| crystal | space group | case | functional | remark | result |
|---|---|---|---|---|---|
| reaction Ti(N(CH3)2)3(Cp)* → Ti(cyclo[CCHCHCHCH])(N(CH3)2)3* + H* on Si-terminated C54-TiSi2(111) precovered with 17.6 Ti per nm² | - | 1.82 nm² cell | harmonic transition-state theory on rev-vdW-DF2 | this method missed its lab check on clean surfaces' barriers; the program warned about an electronic state; may be too fast, as any rise to the separated fragments isn't counted | common logarithm of the reaction probability per molecule striking the surface from the gas at 300 °C 0.0 |
| purple gold (AuAl<sub>2</sub>) | Fm-3m, no. 225 | Ir diffusion via vacancies, on Al's site, paired with a vacancy of Al | DFT (r2SCAN) | this method missed its lab check | Q at fixed vacancy concentration 0.70 eV |